Crystal; Symmetry; System; Method; Remark; Surface energy [J/m²]
Zr2N; No. 164; (10-10)-oriented surface, 14.1 Å film; HSE06 hybrid DFT; doubtful: it includes the strain energy of another functional's geometry; 2.44